Simulation summary

HSE06 ΔSCF on r2SCAN+rVV10 geometries predicts that an O atom (in C4FeO4; bonded to C; one of 4 alike) of the adsorbed product of the step Fe(CO)5 → Fe(CO)4* + CO on Si₃N₄(0001) (β phase, NH₂: 6.0 nm⁻², NH: 6.0 nm⁻²) (coverage = 0.67/nm2) (remark: its lab check passed, but had no case like this; the product may have lower forms; less sure, as electrons probably drifted into a level that the hole pulls down) has an E_B(O 1s) (adsorbate-free surface E_vac = 0, calibrated to one experimental line) of 537.15 eV.
RPBE//rev-vdW-DF2 predicts that scission of W(CH₃)₆* into W(CH₃)₅* and CH₃* on Si-terminated WSi₂ (112) in its tetragonal form, precovered with 4.8 I atoms per nm² (supercell area of 1.24 nm²) (remark: the barrier may be too high, as the path starts above the reactants' lowest state; the surface itself rearranges; the layer rearranges into a higher form than its reference, and a lower one may exist; the path may rise further; only an estimate, as no saddle converged; the reactant is unbound in this method, so this means little) has a barrier height from the adsorbed reactant to the transition state of 2.02 eV.
CCSD(T)//ωB97X-D3(BJ) gives the gas-phase dissociative ionization e⁻ + InBr3(NHMe2) → InBr2(NHMe2) + Br⁺ + 2 e⁻ (remark: not checked against measurements) a thermodynamic energy threshold E_thr at 0 K of 15.21 eV.
r2SCAN+rVV10 gives SiH₂I₂ on the fully Si–Cl terminated Si(111) surface (intact molecule, surface coverage 0.87 nm^-2) a Bader charge on the adsorbate (net, positive for electron loss) of 0.03 e and a vacuum-level change caused by the adsorbate of -0.01 eV.
r2SCAN molecular dynamics gives one impact of a neutral 25 eV Ar atom on a-SiO₂ with surface Si–CH₃ groups (4.1 nm⁻²) (straight down the normal, aimed 1.54 Å off the O atom sitting 3.2 Å below the top and 1.40 Å off the O atom sitting 5.8 Å below the top, slab at 0 K, depth measured downward from the host's highest atom, negative above) (remark: one trajectory, not a mean; a learned potential made the glass) a depth of the impinging particle after 1.2 fs of simulation time of -2.29 angstrom, a depth of the impinging particle after 7.1 fs of simulation time of -1.64 angstrom, a depth of the impinging particle after 13 fs of simulation time of -0.99 angstrom, a depth of the impinging particle after 18.9 fs of simulation time of -0.34 angstrom, a depth of the impinging particle after 24.8 fs of simulation time of 0.31 angstrom and a depth of the impinging particle after 30.7 fs of simulation time of 0.95 angstrom.
r2SCAN molecular dynamics predicts that one impact of a neutral 15 eV Ar atom on monolayer of WSe2 (incident along the normal, on a line that passes 0.51 Å from Se at the top and 1.48 Å from W 1.7 Å below the top, slab at 0 K, at the moment of the greatest force on the projectile) (remark: one trajectory, not a mean) has a projectile force F_proj of 25.2 eV/Å, a projectile distance to the closest selenium atom of 1.78 angstrom, a depth z of the projectile (z = 0 at the topmost host atom, z > 0 below) of -1.55 angstrom and a projectile kinetic energy of 3.46 eV.
r2SCAN + defect scattering theory gives a vacancy on the Ti sublattice neighboring an O interstitial in orthorhombic TiAl₂ [Cmmm, No. 65] (axes labelled so that a is shorter than b) (remark: not checked against measurements) a direction-averaged residual resistivity per atomic percent in the dilute limit of 57.1 μΩ cm per at.%, a specific residual resistivity along the a axis (dilute limit) of 41.8 μΩ cm per at.%, a Δρ_0,b/c in the dilute limit of 57.8 μΩ cm per at.% and a c-axis residual resistivity per atomic percent in the dilute limit of 71.7 μΩ cm per at.%.
LAK on r2SCAN geometries predicts that an O atom (bonded to 3 Ga; 3.76 Å from the defect) at an O vacancy (charge 0; the missing O was bonded to 4 Ga; nearest metals Ga at 1.9 Å, Ga at 1.9 Å, Ga at 2.4 Å, Ga at 2.8 Å and Ga at 3.1 Å) in amorphous In-Ga oxide (In:Ga = 1:5) (remark: such values missed their lab check; a learned potential made the glass; includes a lasting rearrangement of the glass) has a C_Q (e²qQ/h) of ¹⁷O of 4.24 MHz.